Calculated properties

At the r²SCAN level, the (100) face of Cs2TeCl4Br2 (I4/mmm, No. 139) (thickness t = 3.8 Å) shows a surface energy γ of 0.12 J/m². According to PBEsol+D3(BJ), the (11-20) face of CdHg2Zn2S5 (R3m, No. 160) (thickness t = 8.0 Å) has a VBM depth below vacuum of 5.91 eV. According to GGA-PBEsol, RhCo3 (P6_3/mmc, No. 194) has a lowest zone-centre optic mode frequency (negative when imaginary) of 110.4 cm^-1. According to GGA-PBEsol, a neutral Sr vacancy defect in SrPdF6 (R-3, No. 148) (32-atom supercell) has a total magnetic moment per cell of 2 μB and a largest local magnetic moment (spin contribution) of 0.251 μB. At the HSE level, a neutral interstitial H atom in Pb3Sn2S5 (Immm, No. 71) (30-atom supercell) shows a computed largest energy gap near the Fermi level of 0.693 eV and a computed electronic gap between occupied and empty levels of 0.000 eV. According to r²SCAN, a neutral Nb vacancy defect (site 3 of 3) in Hf3TaNb3C7 (Cm, No. 8) (42-atom supercell) has an avg. 1NN radial relaxation around the defect (+ outward, − inward) of 0.095 angstrom and a maximum displacement of a host atom from its unrelaxed position of 0.104 angstrom. According to r²SCAN, a Nb-for-Mn substitution (next to 7 Al and 5 Mn) in rhombohedral Mn5Al8 (1 out of 10) (remark: doubtful) has a density of electronic states g(E) within roughly 0.4 eV on either side of the Fermi level of 0.541 states/eV per atom, a DOS spin polarization near E_F of -22.73 %, a total magnetic moment per cell of 19.16 μB and a largest local magnetic moment (spin contribution) of 3.440 μB. At the r2SCAN+SOC level, Mg4Pd3 (R-3, No. 148) (remark: doubtful) shows a density of electronic states g(E) within roughly 0.4 eV on either side of the Fermi level of 0.370 states/eV per atom.